First-principles data

crystal	space group	method	volume per atom [Å^3/atom]
CrGaMn<sub>6</sub>N<sub>2</sub>	P4/mmm, no. 123	r2SCAN	12.6
La<sub>2</sub>NiP	Cmcm, no. 63	r2SCAN+rVV10	26.0